Computed values

| crystal | space group | method | remark | result |
|---|---|---|---|---|
| Rb2Ag(BF4)F2 | No. 1 | r²SCAN | - | ΔE(VB1–VB2) 0.67 eV |
| Ca6MgAl2 | No. 71 | r²SCAN | - | volume 33.9 A^3/atom |
| K3Na(BO3)2 | No. 164 | r²SCAN | - | energy above the convex hull 69 meV/atom; cohesive energy 4.77 eV atom⁻¹; ρ 2.27 g/cm^3 |
| CrPS3 | No. 62 | r²SCAN+rVV10 shifted to the HSE06 gap | - | calculated optical absorption onset relative to E_g 0.13 eV; direct absorption onset at α = 10 μm⁻¹ 2.46 eV; α at 589 nm (direct transitions only) 3.3 per μm; ideal solar cell efficiency for a 0.5 μm thick absorber with direct absorption only 28.5 % |
| Y4AsPS2 | No. 10 | r²SCAN | metallic, and in good metals electrons carry most of the heat | B/G 1.49; longitudinal sound velocity 5.93 km/s; S-wave velocity V_S 3.53 km/s; mean sound velocity v_m 3.91 km/s; Debye temperature 412 K; lower limit of lattice thermal conductivity 0.91 W/m·K |
| C6H8ClNO | No. 14 | r²SCAN+rVV10 shifted to the HSE06 gap | - | principal refractive index at 589 nm (6° from a) 1.61; index of refraction at 589 nm almost perpendicular to the ab-plane 1.84; real part of the refractive index for E ∥ b at 589 nm 1.86 |
| CaCuGe | No. 62 | r²SCAN | - | spectral reflectance R(λ) at 450 nm 53 %; spectral reflectance R(λ) at 550 nm 48 %; spectral reflectance R(λ) at 633 nm 43 %; spectral reflectance R(λ) at 650 nm 42 % |
| Hf2ZrFe4Si4 | No. 71 | r²SCAN | - | per-atom electron population of the occupied Hf(5d) states 3.3; normalized first moment of the occupied Hf 5d projected density of states about E_F -2.92 eV; per-atom electron population of the occupied Zr(4d) states 3.2; normalized first moment of the occupied Zr 4d projected density of states about E_F -2.44 eV; per-atom electron population of the occupied Fe(3d) states 6.8; normalized first moment of the occupied Fe 3d projected density of states about E_F -2.49 eV |
| Zr3NbO | No. 221 | r²SCAN | - | ε″ (interband, 3 eV) 13; ε″ (interband, 5 eV) 9.4 |
| La4ZnSe2S | P2/m | r²SCAN+rVV10 | - | spectral reflectance R(λ) at 450 nm 18 %; spectral reflectance R(λ) at 550 nm 29 %; spectral reflectance R(λ) at 633 nm 47 %; spectral reflectance R(λ) at 650 nm 49 % |
| MnFe2Pt9 | No. 123 | r²SCAN | - | bulk modulus K 241 GPa |
| CuScSnS3 | No. 62 | r²SCAN | - | modulus of the scandium nuclear quadrupole coupling e²Qq/h 3.81 MHz; position of the highest-frequency peak in the scandium NQR spectrum 0.763 MHz; V_zz(Sn) -12.8 ×10²¹ V/m²; electric field gradient asymmetry η at the tin nucleus 0.86 |
| NaMgFeF6 | No. 150 | r²SCAN+U | - | closest Fe–F contact distance 1.94 Å; closest Mg–F contact distance 1.98 Å; closest Na–F contact distance 2.22 Å |
| NaBiPd2F8 | No. 97 | r²SCAN | - | average Bader volume per Na atom 8.3 Å³; average Bader volume per Bi atom 16.1 Å³; average Bader volume per Pd atom 16.5 Å³; average Bader volume per F atom 13.3 Å³ |
| Sr2PtTeO6 | C2/m | r²SCAN shifted to the HSE06 gap | - | principal refractive index at 589 nm (11° from a) 2.04; real part of the refractive index for E ∥ b at 589 nm 2.09; 589 nm refractive index for polarization 29° off the c-axis 2.14 |
| KCeZnTe3 | No. 63 | HSE06 | - | calculated minimum direct energy gap 2.31 eV |